When Ge1 O4 U1 in I4$_{1}$/amd is calculated with r2SCAN, the magnetic moment is 0.0 μB per atom.
We ran r2SCAN on ZnMnCrO4 in C2/c and found that its magnetic moment is 0.0 μB per atom.
We ran r2SCAN+rVV10 on La2 Pd1 Se4 in Pna2$_{1}$ and found that its magnetic moment is 0.0 μB per atom.
We ran r2SCAN on Ge1 H6 K2 in Fm$\bar{3}$m and found that its magnetic moment is 0.0 μB per atom.
We ran r2SCAN on NaSr2GdTe4 in R-3m and found that its magnetic moment is 0.0 μB per atom.
When Ge1 Hf2 O6 in C2/c is calculated with HSE06, the magnetic moment is 0.0 μB per atom.
When B1 C8 N1 in Pm is calculated with r2SCAN+rVV10, the magnetic moment is 0.0 μB per atom.
When B1 N3 O1 Si2 in R32 is calculated with r2SCAN, the magnetic moment is 0.0 μB per atom.
We ran r2SCAN+D4 on fluorosilane in Pnma and found that its magnetic moment is 0.0 μB per atom.
We ran r2SCAN+rVV10 on K1 Se4 Si1 Y1 in P2$_{1}$2$_{1}$2$_{1}$ and found that its magnetic moment is 0.0 μB per atom.
When Ag1 Sb1 Sn2 Te4 in R$\bar{3}$m is calculated with r2SCAN, the magnetic moment is 0.0 μB per atom.
We ran PBE on NdIrGe in Pnma (remark: 4f moments left out) and found that its magnetic moment is 0.0 μB per atom.
When Os1 P1 Ti1 in Pnma is calculated with r2SCAN, the magnetic moment is 0.0 μB per atom.
When Ag3 Mn1 O4 in P$\bar{4}$3n is calculated with r2SCAN+U, the magnetic moment is 0.0 μB per atom.
We ran r2SCAN on rhodium(III) oxide in P2$_{1}$/m and found that its magnetic moment is 0.0 μB per atom.
We ran r2SCAN on Fe1 Mn1 O4 Y1 in P2$_{1}$/m and found that its magnetic moment is 0.0 μB per atom.
We ran vdW-DF3-opt2 on LaMgO in P4/nmm and found that its magnetic moment is 0.0 μB per atom.
We ran PBE on Ca3 Hg1 in Pnma and found that its magnetic moment is 0.0 μB per atom.
We ran r2SCAN+rVV10 on I1 Mn2 N1 in Pna2$_{1}$ and found that its magnetic moment is 0.0 μB per atom.
We ran HSEsol on SrAgAs in P-6m2 and found that its magnetic moment is 0.0 μB per atom.
When LuYCl6 in R3 is calculated with r2SCAN+rVV10, the magnetic moment is 0.0 μB per atom.
When Mg4 Se3 Te1 in P$\bar{6}$m2 is calculated with r2SCAN+rVV10, the magnetic moment is 0.0 μB per atom.
When Co4 In1 Mn2 Sb1 in P4/mmm is calculated with PBE, the magnetic moment is 1.3 μB per atom.
When KXeTeF7 in Cmcm is calculated with r2SCAN, the magnetic moment is 0.0 μB per atom.